conversion of adsorbed CH₃OH and adsorbed chlorine into adsorbed CH₃O and adsorbed HCl on Mo(321) by RPBE//rev-vdW-DF2 (remark: not checked against measurements) -> reaction energy (each species adsorbed separately) 1.09 eV
dissociation of adsorbed cyclo[C(CHCH₂)CH(O)CHCHCHCH] into cyclo[C(CHCH)CH(O)CHCHCHCH]* and H* on Ru(101̄5) by rev-vdW-DF2 (remark: not checked against measurements) -> reaction energy (each species adsorbed separately) -0.12 eV
amorphous SiO2 with 4.1 OH per nm², reaction O-H* + O-Zr(NMe2)3* → (O)2Zr(NMe2)2* + HNMe2 (later ligand exchange; following O-H* + Zr(NMe2)4 → O-Zr(NMe2)3* + HNMe2; the grafted Zr is bonded to one O of the surface), 1.45 nm² cell by RPBE//r2SCAN+rVV10 (remark: not checked against measurements; may be largely strain; one patch of a glass that a learned potential made; other bonds change too) -> reaction energy (to the separated products) -1.03 eV, reaction energy (to the adsorbed products, before desorption) -1.05 eV, desorption energy of the gaseous product 0.03 eV